First-principles data

- alpha-Al₂O₃, aluminum-site silicon (Si_{Al}), defect charge of -1: r²SCAN distance from Si to O (the 4th nearest O) 2.37 Å, stretching force constant between Si and O (the 4th nearest O) 1.2 eV/Å², distance from Si to O (the 5th nearest O) 2.40 Å, stretching force constant between Si and O (the 5th nearest O) 0.6 eV/Å², distance from Si to O (the 6th nearest O) 2.43 Å, stretching force constant between Si and O (the 6th nearest O) 1.2 eV/Å²
- baddeleyite-type HfO₂, hafnium-site silicon (Si_{Hf}), defect charge of -2: HSE distance from Si to O (the nearest O) 1.75 Å, stretching force constant between Si and O (the nearest O) 8.8 eV/Å², distance from Si to O (the 2nd nearest O) 1.76 Å, stretching force constant between Si and O (the 2nd nearest O) 8.2 eV/Å², distance from Si to O (the 3rd nearest O) 1.83 Å, stretching force constant between Si and O (the 3rd nearest O) 4.7 eV/Å²
- rutile GeO₂, germanium-site silicon (Si_{Ge}), uncharged: GGA-PBEsol distance from Si to O (the 4 nearest O) 1.81 Å, stretching force constant between Si and O (the 4 nearest O) 5.0 eV/Å², distance from Si to O (the 5th to 6th nearest O) 1.85 Å, stretching force constant between Si and O (the 5th to 6th nearest O) 1.4 eV/Å²
- α-Ga2O3 [R-3c], Si on Ga's site, charge +1: HSE distance from Si to O (the 3 nearest O) 1.77 Å, stretching force constant between Si and O (the 3 nearest O) 6.3 eV/Å², distance from Si to O (the 4th to 6th nearest O) 1.89 Å, stretching force constant between Si and O (the 4th to 6th nearest O) 0.2 eV/Å²